{"formula": "quaternary Heusler MnFeCoGe", "xc": "DFT-r2SCAN", "electrons per atom (filled shells, Ge 4s)": 1.4, "band centre from the Fermi level (filled shells, Ge 4s) [eV]": -10.02, "electrons per atom (filled shells, Ge 4p)": 3.2, "band centre from the Fermi level (filled shells, Ge 4p) [eV]": -4.58}
{"formula": "MgPo2", "sg": "Pa-3", "xc": "r²SCAN+rVV10", "electrons per atom (filled shells, Po 6p)": 4.6, "band centre from the valence band top (filled shells, Po 6p) [eV]": -2.36}
{"formula": "Sc6Zn3Ga", "sg": "P21/m", "xc": "DFT-r2SCAN", "electrons per atom (filled shells, Sc 3d)": 2.0, "band centre from the Fermi level (filled shells, Sc 3d) [eV]": -1.41, "electrons per atom (filled shells, Zn 3d)": 9.9, "band centre from the Fermi level (filled shells, Zn 3d) [eV]": -7.23, "electrons per atom (filled shells, Ga 4s)": 1.3, "band centre from the Fermi level (filled shells, Ga 4s) [eV]": -6.57}
{"formula": "C₁₅H₁₀N₄O₂", "sg": "P1̄", "xc": "r²SCAN+rVV10", "electrons per atom (filled shells, C 2p)": 2.7, "band centre from the valence band top (filled shells, C 2p) [eV]": -4.82, "electrons per atom (filled shells, H 1s)": 0.7, "band centre from the valence band top (filled shells, H 1s) [eV]": -5.52, "electrons per atom (filled shells, O 2p)": 4.6, "band centre from the valence band top (filled shells, O 2p) [eV]": -3.31}